Relaxed structures from a DFT study of Ni on Si's site at the Frank partial of vacancy type in Si (Fd-3m)

They can include metastable forms and reference structures, such as a clean host or a free molecule. Learned potentials proposed many of the starting structures, and made any amorphous part.

The defect in the dipole's cell (NiSi615, charge -2), relaxed in r2SCAN:
616
Lattice="21.269 -20.057 -2.2998 19.0102 20.057 1.6686 0 0 15.3992" pbc="T T T"
Si 34.001 -6.042 -0.559
Si 33.98 -3.639 -0.567
Si 36.218 -2.787 -0.588
Si 36.155 -0.392 -0.606
Si 31.832 -7.061 -0.519
Si 22.973 -13.404 -0.357
Si 23.009 -11.056 -0.364
Si 29.706 -10.615 -0.438
Si 25.235 -10.201 -0.391
Si 25.262 -7.855 -0.393
Si 20.756 -7.287 -0.363
Si 27.442 -6.897 -0.426
Si 20.77 -4.977 -0.367
Si 27.448 -4.561 -0.398
Si 16.365 -4.159 -0.354
Si 22.977 -4.203 -0.376
Si 29.475 -3.316 -0.413
Si 22.946 -1.913 -0.354
Si 18.66 -1.135 -0.392
Si 18.394 -17.285 -0.327
Si 20.675 -16.536 -0.337
Si 20.715 -14.186 -0.335
Si 16.17 -13.31 -0.295
Si 16.199 -10.946 -0.293
Si 18.481 -10.331 -0.328
Si 18.514 -8.01 -0.341
Si 14.029 -6.864 -0.296
Si 14.055 -4.531 -0.335
Si 25.099 -1.123 -0.339
Si 25.028 1.143 -0.26
Si 11.763 -9.692 -0.194
Si 11.737 -7.306 -0.163
Si 7.356 -6.041 -0.084
Si 28.932 -0.994 -0.06
Si 7.388 -3.626 -0.04
Si 9.663 -2.879 -0.048
Si 0.53 0.386 0.036
Si 27.309 1.404 0.031
Si 2.788 -0.382 0.052
Si 7.309 0.436 0.135
Si 9.551 -0.349 0.245
Si 13.218 -1.361 1.263
Si 32.713 -0.449 1.328
Si 39.641 -0.382 1.315
Si 30.456 0.442 1.263
Si 37.375 0.386 1.299
Si 30.715 -6.39 1.445
Si 32.833 -2.892 1.372
Si 15.5 -1.135 1.414
Si 30.582 2.945 1.373
Si 32.849 3.679 1.383
Si 32.906 6.097 1.415
Si 26.358 -13.276 1.544
Si 26.386 -10.903 1.532
Si 28.571 -9.915 1.501
Si 28.598 -7.536 1.5
Si 24.133 -7.142 1.539
Si 24.155 -4.811 1.547
Si 30.704 -3.993 1.454
Si 26.334 -3.841 1.524
Si 19.718 -1.91 1.524
Si 26.465 -1.515 1.523
Si 15.476 1.13 1.511
Si 28.559 7.384 1.48
Si 28.525 9.765 1.517
Si 21.833 -17.293 1.585
Si 24.098 -16.5 1.576
Si 17.298 -14.126 1.621
Si 24.125 -14.139 1.566
Si 19.577 -13.427 1.595
Si 19.617 -11.085 1.592
Si 21.872 -10.32 1.566
Si 15.114 -10.076 1.64
Si 21.907 -7.985 1.56
Si 15.122 -7.732 1.623
Si 17.414 -7.227 1.586
Si 17.451 -4.929 1.57
Si 19.675 -4.216 1.559
Si 12.979 -3.643 1.588
Si 21.882 -1.153 1.558
Si 21.84 1.149 1.626
Si 17.589 1.946 1.58
Si 24.001 4.167 1.613
Si 26.296 4.582 1.617
Si 19.586 5.001 1.645
Si 26.278 6.914 1.599
Si 21.799 8.038 1.636
Si 21.802 10.359 1.644
Si 24.082 10.989 1.608
Si 24.09 13.35 1.624
Si 12.84 -10.622 1.715
Si 24.012 1.883 1.667
Si 17.385 4.223 1.664
Si 12.784 4.41 1.735
Si 19.561 7.309 1.664
Si 14.994 7.8 1.712
Si 15.015 10.162 1.724
Si 17.243 11.04 1.689
Si 17.262 13.394 1.697
Si 19.519 14.187 1.669
Si 19.537 16.538 1.682
Si 21.814 17.293 1.668
Si 8.415 -6.979 1.824
Si 10.662 -6.351 1.786
Si 10.671 -3.935 1.834
Ni 28.119 0.078 1.784
Si 12.804 6.787 1.757
Si 10.552 10.589 1.784
Si 3.962 -3.546 1.915
Si 6.237 -2.796 1.901
Si 10.699 3.135 1.934
Si 6.221 3.651 1.939
Si 6.232 6.042 1.914
Si 8.414 7.039 1.883
Si 6.183 -0.386 2.034
Si 3.938 0.403 1.987
Si 3.979 2.795 1.95
Si 10.579 0.671 2.23
Si 12.637 -0.114 3.13
Si 29.572 -0.719 3.245
Si 36.245 -0.398 3.22
Si 33.993 0.392 3.191
Si 34.018 -6.062 3.293
Si 34.011 -3.663 3.28
Si 36.243 -2.794 3.257
Si 33.989 2.817 3.288
Si 36.263 3.562 3.276
Si 29.628 4.018 3.335
Si 29.709 -10.628 3.42
Si 31.859 -7.107 3.352
Si 27.47 -6.822 3.431
Si 27.502 -4.451 3.44
Si 29.587 -3.188 3.368
Si 16.52 -1.891 3.351
Si 18.674 -1.136 3.433
Si 25.104 -1.134 3.422
Si 14.261 1.584 3.43
Si 29.626 6.427 3.386
Si 31.867 7.049 3.356
Si 18.409 -17.28 3.526
Si 20.686 -16.53 3.514
Si 20.724 -14.179 3.516
Si 22.982 -13.394 3.494
Si 23.019 -11.042 3.487
Si 18.481 -10.333 3.522
Si 25.248 -10.177 3.461
Si 18.512 -8.012 3.509
Si 25.286 -7.82 3.46
Si 20.753 -7.288 3.487
Si 20.764 -4.978 3.484
Si 14.057 -4.531 3.513
Si 16.367 -4.157 3.492
Si 22.968 -4.205 3.471
Si 22.946 -1.915 3.468
Si 18.628 1.165 3.493
Si 20.782 1.927 3.532
Si 27.35 3.619 3.531
Si 22.909 4.948 3.533
Si 22.907 7.252 3.549
Si 25.189 7.788 3.521
Si 25.175 10.132 3.525
Si 27.447 10.693 3.457
Si 16.174 -13.314 3.555
Si 16.199 -10.949 3.557
Si 14.03 -6.864 3.553
Si 25.103 1.129 3.575
Si 27.436 1.265 3.615
Si 13.992 3.864 3.633
Si 20.691 4.235 3.558
Si 16.183 4.815 3.6
Si 16.167 7.142 3.626
Si 18.393 7.992 3.594
Si 18.4 10.326 3.606
Si 20.654 11.1 3.574
Si 20.671 13.439 3.586
Si 16.111 14.135 3.626
Si 22.949 14.15 3.557
Si 16.116 16.501 3.626
Si 18.378 17.297 3.61
Si 11.762 -9.692 3.655
Si 11.737 -7.306 3.685
Si 11.665 7.48 3.696
Si 11.694 9.869 3.701
Si 13.87 10.881 3.656
Si 13.884 13.261 3.655
Si 7.354 -6.036 3.763
Si 7.386 -3.623 3.808
Si 9.662 -2.877 3.801
Si 9.557 6.308 3.807
Si 2.787 -0.381 3.898
Si 0.53 0.387 3.879
Si 7.36 2.869 3.868
Si 9.549 3.88 3.853
Si 7.306 0.437 3.987
Si 9.55 -0.348 4.096
Si 30.732 0.341 5.045
Si 13.229 -1.36 5.109
Si 32.954 -0.442 5.128
Si 32.894 -2.883 5.214
Si 39.661 -0.381 5.17
Si 37.409 0.391 5.154
Si 30.603 2.912 5.224
Si 32.867 3.662 5.232
Si 28.571 -9.905 5.348
Si 28.608 -7.519 5.343
Si 30.719 -6.363 5.275
Si 30.734 -3.943 5.262
Si 15.513 -1.134 5.257
Si 32.911 6.086 5.264
Si 28.558 7.382 5.327
Si 21.833 -17.293 5.44
Si 24.098 -16.499 5.428
Si 24.126 -14.137 5.417
Si 19.582 -13.423 5.446
Si 26.358 -13.272 5.394
Si 19.619 -11.083 5.442
Si 26.389 -10.898 5.382
Si 21.874 -10.317 5.416
Si 21.904 -7.983 5.41
Si 17.411 -7.229 5.435
Si 24.13 -7.139 5.388
Si 17.445 -4.93 5.419
Si 24.146 -4.809 5.395
Si 19.668 -4.217 5.408
Si 26.332 -3.854 5.383
Si 12.981 -3.641 5.437
Si 19.709 -1.911 5.359
Si 21.87 -1.152 5.385
Si 15.484 1.131 5.352
Si 21.831 1.15 5.449
Si 17.6 1.944 5.413
Si 26.281 4.562 5.436
Si 26.277 6.903 5.43
Si 28.522 9.766 5.365
Si 17.304 -14.121 5.473
Si 15.111 -10.08 5.489
Si 15.119 -7.735 5.472
Si 26.162 -1.545 5.454
Si 24.002 1.884 5.474
Si 17.386 4.221 5.509
Si 23.985 4.167 5.453
Si 19.586 4.999 5.487
Si 19.56 7.308 5.509
Si 21.798 8.036 5.478
Si 21.801 10.358 5.489
Si 17.244 11.04 5.538
Si 24.079 10.998 5.452
Si 17.263 13.394 5.544
Si 24.087 13.357 5.472
Si 19.52 14.187 5.517
Si 19.538 16.538 5.53
Si 21.815 17.293 5.516
Si 12.836 -10.627 5.562
Si 10.662 -6.349 5.634
Si 12.786 4.41 5.585
Si 12.805 6.787 5.607
Si 14.995 7.8 5.562
Si 15.016 10.161 5.573
Si 8.413 -6.972 5.67
Si 10.672 -3.933 5.683
Si 8.414 7.03 5.737
Si 10.564 10.557 5.65
Si 3.958 -3.544 5.767
Si 6.234 -2.796 5.752
Si 27.743 0.207 5.792
Si 3.928 0.402 5.841
Si 3.976 2.793 5.802
Si 10.701 3.135 5.784
Si 6.218 3.647 5.791
Si 6.231 6.038 5.767
Si 6.177 -0.386 5.886
Si 10.584 0.67 6.08
Si 29.678 -0.674 6.876
Si 12.646 -0.114 6.976
Si 34.025 -6.056 7.145
Si 34.029 -3.658 7.137
Si 36.259 -2.791 7.112
Si 36.291 -0.395 7.085
Si 34.065 0.406 7.064
Si 34.008 2.825 7.144
Si 36.277 3.57 7.129
Si 31.857 -7.08 7.193
Si 29.584 -3.15 7.151
Si 16.527 -1.889 7.199
Si 29.616 4 7.176
Si 29.618 6.42 7.228
Si 31.862 7.041 7.202
Si 22.981 -13.393 7.345
Si 23.02 -11.04 7.337
Si 29.711 -10.619 7.265
Si 25.249 -10.172 7.31
Si 25.288 -7.812 7.306
Si 20.744 -7.294 7.337
Si 27.477 -6.812 7.273
Si 20.751 -4.986 7.334
Si 27.512 -4.434 7.288
Si 16.367 -4.156 7.343
Si 22.952 -4.212 7.324
Si 18.683 -1.136 7.284
Si 18.625 1.165 7.333
Si 14.271 1.584 7.275
Si 27.443 10.703 7.3
Si 18.404 -17.279 7.385
Si 20.683 -16.531 7.368
Si 20.723 -14.179 7.368
Si 16.171 -13.315 7.404
Si 16.196 -10.951 7.407
Si 18.478 -10.336 7.371
Si 18.505 -8.016 7.359
Si 14.03 -6.862 7.402
Si 14.057 -4.529 7.363
Si 22.812 -1.927 7.35
Si 24.919 -1.101 7.366
Si 20.777 1.928 7.369
Si 27.314 3.708 7.39
Si 20.683 4.235 7.404
Si 16.185 4.814 7.448
Si 22.898 4.949 7.381
Si 22.902 7.253 7.393
Si 25.182 7.794 7.353
Si 18.394 7.992 7.443
Si 25.171 10.137 7.362
Si 20.653 11.099 7.422
Si 20.67 13.44 7.437
Si 22.947 14.151 7.408
Si 11.761 -9.69 7.502
Si 11.738 -7.304 7.533
Si 24.871 1.165 7.494
Si 13.994 3.863 7.482
Si 16.168 7.142 7.476
Si 18.399 10.326 7.456
Si 13.877 10.876 7.511
Si 13.895 13.255 7.512
Si 16.119 14.133 7.479
Si 16.128 16.498 7.479
Si 18.386 17.298 7.462
Si 7.354 -6.038 7.614
Si 11.671 7.469 7.553
Si 11.705 9.854 7.564
Si 7.386 -3.624 7.659
Si 9.662 -2.877 7.651
Si 0.518 0.387 7.748
Si 27.139 1.415 7.674
Si 7.361 2.868 7.719
Si 9.551 3.876 7.705
Si 9.56 6.303 7.66
Si 2.78 -0.381 7.76
Si 7.306 0.435 7.836
Si 9.552 -0.349 7.945
Si 30.705 0.379 8.789
Si 13.234 -1.36 8.957
Si 32.925 -0.414 8.957
Si 39.637 -0.38 9.045
Si 30.708 -6.325 9.109
Si 30.714 -3.889 9.087
Si 32.884 -2.857 9.051
Si 15.519 -1.134 9.107
Si 37.373 0.392 9.05
Si 30.594 2.93 9.067
Si 32.861 3.666 9.079
Si 32.906 6.088 9.114
Si 26.359 -13.269 9.242
Si 26.39 -10.894 9.229
Si 28.573 -9.899 9.192
Si 28.61 -7.51 9.186
Si 24.127 -7.14 9.235
Si 24.138 -4.81 9.243
Si 26.323 -3.855 9.223
Si 19.676 -1.913 9.237
Si 15.489 1.131 9.201
Si 28.545 7.403 9.163
Si 28.519 9.779 9.204
Si 21.833 -17.292 9.292
Si 24.098 -16.498 9.278
Si 17.294 -14.126 9.324
Si 24.127 -14.135 9.267
Si 19.575 -13.427 9.296
Si 19.615 -11.086 9.292
Si 21.87 -10.319 9.265
Si 15.109 -10.078 9.338
Si 21.901 -7.985 9.259
Si 15.117 -7.734 9.322
Si 17.408 -7.23 9.286
Si 17.441 -4.932 9.27
Si 19.663 -4.219 9.262
Si 12.982 -3.64 9.286
Si 26.098 -1.556 9.311
Si 21.825 -1.146 9.29
Si 21.74 1.156 9.333
Si 17.605 1.943 9.263
Si 23.958 4.195 9.318
Si 26.248 4.626 9.295
Si 19.584 4.998 9.339
Si 26.259 6.95 9.276
Si 21.799 8.036 9.327
Si 21.801 10.358 9.338
Si 24.08 10.994 9.3
Si 24.088 13.354 9.321
Si 12.835 -10.624 9.41
Si 23.877 1.92 9.409
Si 17.385 4.22 9.359
Si 12.789 4.405 9.438
Si 19.561 7.307 9.359
Si 14.997 7.799 9.415
Si 15.018 10.161 9.43
Si 17.246 11.04 9.392
Si 17.263 13.395 9.402
Si 19.52 14.187 9.372
Si 19.535 16.539 9.387
Si 21.812 17.293 9.371
Si 8.416 -6.976 9.521
Si 10.664 -6.35 9.484
Si 10.673 -3.933 9.532
Si 12.808 6.782 9.463
Si 10.564 10.576 9.495
Si 3.96 -3.548 9.618
Si 6.236 -2.798 9.603
Si 27.665 0.179 9.649
Si 10.703 3.131 9.634
Si 6.22 3.649 9.641
Si 6.233 6.041 9.616
Si 8.416 7.035 9.585
Si 6.179 -0.388 9.736
Si 3.932 0.403 9.693
Si 3.978 2.794 9.653
Si 10.587 0.668 9.929
Si 29.663 -0.625 10.613
Si 12.649 -0.115 10.825
Si 31.829 -7.048 11.045
Si 34.001 -6.035 11.001
Si 33.979 -3.631 11.003
Si 29.565 -3.11 10.993
Si 36.221 -2.785 10.973
Si 36.18 -0.388 10.974
Si 33.896 0.4 10.985
Si 33.975 2.823 11.003
Si 36.256 3.562 10.981
Si 29.587 4.059 10.993
Si 31.854 7.047 11.049
Si 29.71 -10.619 11.11
Si 27.476 -6.811 11.115
Si 27.509 -4.432 11.127
Si 16.511 -1.891 11.061
Si 14.277 1.581 11.127
Si 29.6 6.456 11.06
Si 18.393 -17.282 11.233
Si 20.676 -16.532 11.217
Si 20.719 -14.181 11.217
Si 22.979 -13.394 11.194
Si 23.018 -11.042 11.185
Si 18.477 -10.335 11.221
Si 25.248 -10.172 11.157
Si 18.505 -8.016 11.209
Si 25.288 -7.813 11.152
Si 20.745 -7.295 11.188
Si 20.753 -4.987 11.186
Si 14.055 -4.531 11.213
Si 16.364 -4.158 11.195
Si 22.955 -4.213 11.18
Si 22.833 -1.928 11.228
Si 18.662 -1.134 11.159
Si 18.593 1.166 11.206
Si 27.293 3.734 11.207
Si 25.179 7.803 11.217
Si 25.17 10.142 11.218
Si 27.445 10.696 11.154
Si 16.164 -13.312 11.252
Si 16.195 -10.948 11.256
Si 14.029 -6.864 11.253
Si 24.954 -1.121 11.267
Si 20.736 1.935 11.261
Si 13.997 3.859 11.334
Si 20.674 4.242 11.264
Si 16.187 4.811 11.3
Si 22.887 4.966 11.25
Si 16.171 7.139 11.328
Si 22.897 7.266 11.252
Si 18.397 7.989 11.295
Si 18.402 10.324 11.308
Si 20.656 11.097 11.274
Si 20.672 13.438 11.288
Si 16.113 14.138 11.335
Si 22.949 14.146 11.259
Si 16.117 16.504 11.345
Si 18.378 17.299 11.321
Si 11.761 -9.692 11.353
Si 11.737 -7.306 11.384
Si 24.867 1.151 11.351
Si 11.668 7.479 11.402
Si 11.697 9.87 11.414
Si 13.872 10.884 11.364
Si 13.885 13.265 11.373
Si 7.356 -6.041 11.465
Si 7.388 -3.627 11.509
Si 9.663 -2.879 11.501
Si 27.124 1.449 11.521
Si 9.561 6.305 11.507
Si 2.782 -0.382 11.61
Si 0.522 0.387 11.601
Si 7.363 2.868 11.567
Si 9.552 3.877 11.553
Si 7.31 0.435 11.684
Si 9.553 -0.349 11.794
Si 30.325 0.561 12.602
Si 13.223 -1.359 12.811
Si 32.804 -2.841 12.927
Si 32.618 -0.396 12.883
Si 39.627 -0.381 12.887
Si 37.355 0.389 12.89
Si 30.553 3.007 12.867
Si 32.839 3.681 12.925
Si 28.571 -9.906 13.037
Si 28.597 -7.522 13.033
Si 30.675 -6.303 12.971
Si 30.639 -3.858 12.976
Si 15.505 -1.135 12.966
Si 32.899 6.097 12.965
Si 28.549 7.389 13.027
Si 21.833 -17.294 13.136
Si 24.098 -16.499 13.125
Si 24.125 -14.138 13.115
Si 19.57 -13.43 13.144
Si 26.358 -13.273 13.09
Si 19.614 -11.087 13.141
Si 26.387 -10.899 13.077
Si 21.87 -10.321 13.114
Si 21.905 -7.986 13.107
Si 17.41 -7.229 13.137
Si 24.133 -7.142 13.084
Si 17.444 -4.931 13.121
Si 24.16 -4.81 13.091
Si 19.666 -4.219 13.114
Si 26.351 -3.85 13.077
Si 12.981 -3.642 13.137
Si 19.686 -1.913 13.096
Si 26.322 -1.526 13.113
Si 15.478 1.129 13.065
Si 17.591 1.945 13.135
Si 26.263 6.934 13.131
Si 28.522 9.769 13.063
Si 17.288 -14.129 13.17
Si 15.111 -10.077 13.189
Si 15.119 -7.733 13.173
Si 21.839 -1.147 13.155
Si 21.76 1.154 13.193
Si 17.384 4.223 13.216
Si 23.969 4.188 13.168
Si 26.261 4.609 13.151
Si 19.584 5.001 13.2
Si 19.561 7.309 13.215
Si 21.798 8.04 13.188
Si 21.802 10.36 13.194
Si 17.246 11.039 13.241
Si 24.082 10.991 13.159
Si 24.09 13.351 13.175
Si 19.52 14.186 13.221
Si 19.537 16.538 13.238
Si 21.814 17.292 13.221
Si 12.836 -10.621 13.263
Si 10.663 -6.352 13.336
Si 23.904 1.912 13.272
Si 12.788 4.407 13.285
Si 12.807 6.785 13.309
Si 14.997 7.799 13.263
Si 15.018 10.161 13.278
Si 10.551 10.596 13.342
Si 17.263 13.394 13.251
Si 8.416 -6.98 13.374
Si 10.672 -3.936 13.383
Si 8.416 7.036 13.431
Si 3.963 -3.547 13.467
Si 6.238 -2.799 13.452
Si 28.051 0.216 13.49
Si 3.938 0.402 13.539
Si 3.98 2.794 13.501
Si 10.701 3.134 13.484
Si 6.221 3.65 13.489
Si 6.233 6.041 13.463
Si 6.184 -0.388 13.584
Si 10.581 0.67 13.778
Si 12.637 -0.115 14.679
Si 33.856 0.392 14.798
Si 33.954 2.819 14.846
Si 36.241 3.558 14.826
Si 16.51 -1.892 14.912
Si 29.601 4.027 14.871
Si 29.615 6.432 14.93
Si 31.858 7.051 14.904
Si 14.261 1.583 14.982
Si 27.447 10.692 15.008
Si 18.61 1.166 15.063
Si 20.76 1.93 15.12
Si 27.306 3.701 15.067
Si 20.688 4.238 15.117
Si 22.904 4.957 15.103
Si 22.904 7.258 15.107
Si 25.189 7.784 15.077
Si 18.394 7.992 15.147
Si 25.175 10.128 15.075
Si 20.655 11.099 15.126
Si 20.672 13.439 15.138
Si 22.95 14.147 15.11
Si 13.992 3.862 15.184
Si 16.183 4.814 15.152
Si 16.168 7.141 15.178
Si 11.666 7.481 15.245
Si 18.401 10.326 15.158
Si 13.87 10.884 15.208
Si 13.88 13.266 15.213
Si 16.109 14.138 15.18
Si 16.11 16.504 15.187
Si 18.374 17.298 15.166
Si 11.694 9.872 15.253
Si 7.363 2.87 15.417
Si 9.551 3.881 15.402
Si 9.559 6.309 15.356
